Computed values

| compound | case | method | remark | transition level above valence band of GaN (+1/-1) [eV] |
|---|---|---|---|---|
| near-interfacial nitrogen vacancy in the Al<sub>2</sub>O<sub>3</sub>/GaN(0001) system | 3.5 Å into the GaN from interface 2, the N face, (000-1), of GaN against Al2O3, at a site bonded to 4 Ga | TASK | one site in one model; the same calculation in HSE06 missed its lab check | 2.64 |